Simulation summary

compound, space group, case, method, result
SrMn2O3, Immm, -, r2SCAN+U, G 56 GPa; elastic modulus 145 GPa
SnBiAgS3, P3m1, -, r2SCAN+rVV10, formation energy -0.35 eV/atom
Al2CuTi, P4/mmm, -, r²SCAN, formation energy -0.41 eV/atom
WSrSiN4, P6_3, -, DD-r2SCANH with spin-orbit coupling, computed band gap 4.52 eV
Si4B3O11N, P-6, -, r²SCAN, G 29 GPa; elastic modulus 70 GPa
VLiS2, P6_3/mmc, -, r²SCAN, mass density 3.40 g/cm³; ΔE vs. competing phases 33 meV/atom; cohesive energy 4.37 eV/atom
TeSe, P4/nmm, -, r2SCAN+rVV10, volume 29.5 Å³ per atom
FeSi-type RuSi, P213, -, Boltzmann equation in r2SCAN, "fraction of the phonon thermal conductivity carried by interband tunneling at 300 K (r2SCAN BTE) 1.00 %; lattice thermal conductivity anisotropy ratio κ_max/κ_min at 300 K (BTE, r2SCAN) 1.00; minimum principal component of κ_ph(300 K) from the BTE at the r²SCAN level 16.02 W/(m·K); mean ratio of phonon line width to phonon frequency at 300 K (DFT-BTE, r2SCAN) 0.70 %; isotropic average of the lattice thermal conductivity tensor at 300 K (Boltzmann transport, r2SCAN meta-GGA) 16.02 W/(m·K)"
Re2Cr3C4, R3m, -, PBEsol, net spin moment 0.00 μB per atom
GaPt2, Fm-3m, -, r²SCAN, mass density 15.45 g/cm³; ΔE vs. competing phases 19 meV/atom; total density of states (TDOS) at E_F 0.34 per eV per atom
W3La2O12, C2/c, -, r²SCAN, net spin moment 0.00 μB per atom
TcCa2C2, Pnma, (112) face, PBEsol, work function 2.99 eV